With GGA-PBEsol, we obtain for a (010) film of Ga2PSb (about 7 Å thick ({11-20} on the underlying hexagonal axes), with B for the outermost Ga) a mean distance to the nearest neighbour of 2.130 Å, a height between the outermost atoms of 5.148 Å and a distance from a replaced site to the nearest atom of the rest of the film of 1.937 Å. With r²SCAN, we obtain for GaAl2Sb3 in P2 a lattice constant a of 6.168 Å, a lattice constant b of 6.170 Å and a lattice constant c of 9.730 Å. With LDA, we obtain for Ge substituting for Sb in Bi3SbS2Te4 in Pm (1 in 4) a calculated widest gap near the Fermi level of 0.228 eV and a calculated gap between filled and empty levels of 0.000 eV. Calculations on the (001) surface of GeSi<sub>3</sub> in Pmmn, no. 59 (21.9 Å film, hydrogen-capped) with GGA-PBEsol yield an electron affinity of 3.97 eV. With GGA-PBEsol, we obtain for the (010) surface of ZnLa<sub>2</sub>Si in P2<sub>1</sub>/m, no. 11 (4.1 Å film) a work function of 2.55 eV. With r²SCAN, we obtain for the (11-20) surface of Ni<sub>2</sub>PdPt in R3m, no. 160 (6.7 Å film) a surface energy of 1.96 J/m2. With r²SCAN, we obtain for MgCo<sub>2</sub>Sc in Cmcm, no. 63 (remark: doubtful: the cells may be in different spin or electronic states, so their differences needn't come from the stated change) an energy of formation of 0.05 eV/atom. With TM, we obtain for Hf replacing Ta (next to 6 N) in Nb<sub>4</sub>Ta<sub>2</sub>CN<sub>5</sub> in Pmm2, no. 25 (1 in 8) a density of states within about 0.4 eV of the Fermi level of 0.353 states/eV per atom. With r2SCAN+rVV10, we obtain for the (001) surface of Fe2GeO5 in Cmcm (14.2 Å film) a net moment of 1.09 μB/atom. With GGA-PBEsol, we obtain for the (100) surface of Ag<sub>2</sub>CaGe<sub>2</sub> in I4/mmm, no. 139 (8.6 Å film) (remark: doubtful) a density of states within about 0.2 eV of the Fermi level of 0.477 states/eV per atom. Calculations on S replacing Te (site 1 of 2) in La<sub>8</sub>GeP<sub>3</sub>Te<sub>4</sub> in R-3m, no. 166 (1 in 8) with r²SCAN yield a density of states within about 0.4 eV of the Fermi level of 0.359 states/eV per atom. With GGA-PBEsol, we obtain for Cd substituting for Pd in PtPd6Ag in Fm-3m (1 in 24) a density of states within about 0.4 eV of the Fermi level of 1.270 states/eV per atom. With r2SCAN+rVV10, we obtain for FeZn<sub>5</sub>Hg<sub>3</sub>Se<sub>9</sub> in P31m, no. 157 (middle pair) (remark: doubtful: the moment doesn't fit the electron count, so bands are partly filled on this k-mesh) a net spin moment of the cell of 8.143 μB and a largest spin moment on one atom of 3.485 μB. With TASK, we obtain for a 2D sheet of Po<sub>3</sub>Bi<sub>2</sub> in R-3m, no. 166 (2 layers) an electron affinity of 4.01 eV. Calculations on a 2D sheet of Ga<sub>6</sub>Se<sub>5</sub>S in Cm, no. 8 (2 layers) with HISS yield a calculated band gap of 2.80 eV. With HISS+SOC, we obtain for a (001)-oriented slab of SnZnCa (about 8 Å thick (on the ordered crystal's own axes)) (remark: doubtful: this k-mesh is coarse for a metal) a work function of 2.62 eV.